Calculated properties

According to PBE, rhombohedral BaSrHf6O12 [R3m, #160] has a density of 9.194 g/cm³, a mean distance to the nearest neighbour of 2.162 Å, a lattice constant a of 12.15 Å, a lattice constant c of 6.309 Å, a mean distance from Ba to its 6 nearest neighbours of 2.695 Å and a mean distance from Sr to its 6 nearest neighbours of 2.611 Å. According to HSE06+D3(BJ), monoclinic H4CdZnO4 [P2/m, #10] has a theoretical widest gap near the Fermi level of 3.769 eV and a theoretical gap between filled and empty levels of 3.769 eV.